Calculated properties

PBEsol predicts that a neutral Ti monovacancy (V_{Ti}) in TiMo3Al2C2 (P3m1) (calculated in a cell of 32 atoms) has a mean outward relaxation of the nearest neighbours around the defect of -0.025 Å and a maximum host-atom displacement of 0.106 Å.
PBEsol gives a neutral B monovacancy (V_{B}) in GaBP2 (P3m1) (calculated in a cell of 36 atoms) a mean outward relaxation of the nearest neighbours around the defect of -0.315 Å and a maximum host-atom displacement of 1.771 Å.
PBEsol predicts that a neutral Sb antisite on the Au site (Sb_{Au}) in AuIn2Sb2 (P-1) (calculated in a cell of 30 atoms) has a mean outward relaxation of the nearest neighbours around the defect of 0.217 Å and a maximum host-atom displacement of 0.398 Å.
PBE predicts that a neutral Ge vacancy in Ti2SiGe (P2/m) (24-atom cell) has a mean outward relaxation of the nearest neighbours around the defect of -0.037 Å and a maximum host-atom displacement of 0.227 Å.
PBE gives a neutral Co monovacancy (V_{Co}) in Co4NiAl5 (P4/m) (calculated in a cell of 30 atoms) a mean outward relaxation of the nearest neighbours around the defect of -0.079 Å and a maximum host-atom displacement of 0.092 Å.
PBE predicts that a neutral P-on-Si antisite in Si3P4 (I-43d) (28-atom cell) has a mean outward relaxation of the nearest neighbours around the defect of -0.028 Å and a maximum host-atom displacement of 0.067 Å.
PBE predicts that a neutral N vacancy (next to 3 Ga and 1 Sc) in Ga3ScAl2N6 (P31m) (36-atom cell) has a mean outward relaxation of the nearest neighbours around the defect of -0.063 Å and a maximum host-atom displacement of 0.125 Å.
PBE predicts that a neutral Si antisite on the Sn site (Si_{Sn}) in ordered Sn0.25Si0.75 (R3m) (calculated in a cell of 28 atoms) has a mean outward relaxation of the nearest neighbours around the defect of -0.180 Å and a maximum host-atom displacement of 0.181 Å.
r2SCAN+D3(BJ) predicts that a neutral Se-on-Bi antisite (site 1 of 4) in Bi4Se3Te3 (Cm) (30-atom cell) has a mean outward relaxation of the nearest neighbours around the defect of -0.027 Å and a maximum host-atom displacement of 0.281 Å.
PBE+D3(BJ) gives a neutral Se vacancy (site 2 of 3) in W2SSe3 (P3m1) (24-atom cell) a mean outward relaxation of the nearest neighbours around the defect of -0.065 Å and a maximum host-atom displacement of 0.079 Å.
PBE predicts that a neutral Ga vacancy (next to 2 As and 2 P) in Ga3Al2P4As (Imm2) (30-atom cell) has a mean outward relaxation of the nearest neighbours around the defect of -0.204 Å and a maximum host-atom displacement of 0.263 Å.
PBE gives a neutral O monovacancy (V_{O}) (site 2 of 2) in YLuO3 (R32) (calculated in a cell of 30 atoms) a mean outward relaxation of the nearest neighbours around the defect of 0.045 Å and a maximum host-atom displacement of 0.073 Å.
r2SCAN predicts that a neutral N vacancy (site 2 of 8) in Ge3Si3N8 (Pm) (28-atom cell) has a mean outward relaxation of the nearest neighbours around the defect of -0.079 Å and a maximum host-atom displacement of 0.317 Å.
LDA predicts that a neutral Nb vacancy in BaTaNb2O6 (Amm2) (30-atom cell) has a mean outward relaxation of the nearest neighbours around the defect of 0.913 Å and a maximum host-atom displacement of 2.179 Å.
PBE predicts that a neutral Al-on-Ga antisite in InGaAl2N4 (Pm) (32-atom cell) has a mean outward relaxation of the nearest neighbours around the defect of -0.057 Å and a maximum host-atom displacement of 0.060 Å.
PBEsol predicts that a neutral N vacancy in Ga3AlN2As2 (Cmm2) (32-atom cell) has a mean outward relaxation of the nearest neighbours around the defect of 0.008 Å and a maximum host-atom displacement of 0.454 Å.